Computed values

According to r2SCAN on r2SCAN+rVV10 geometries, a surface Rh atom (bonded to H and 9 Rh, and to Se of the adsorbate; 0.1 Å above the adsorbate-free surface's top heavy atom; one of 2 alike) beside reacted H2Se (split into Se (on Rh) and 2 × H (on Rh)) on bare Rh(111) slab (adsorbate coverage of 1.01 per nm²) (remark: other products may be lower) has an atoms-in-molecules (AIM) charge on Rh in the ground state of 0.02 e and a final-state Bader charge of Rh, including the core-hole charge of -0.10 e.